{"formula": "ZnGeAs2", "sg": "R3m", "case": "+5.4% shear strain between [1-100] and [0001]", "xc": "DFT-LDA", "remark": "doubtful: the k-mesh, or the interpolation on it, may be too coarse", "DOS near E_F (about ±0.2 eV) [states/eV per atom]": 0.166, "mean Fermi velocity ⟨v_F⟩ [10⁵ m/s]": 4.671}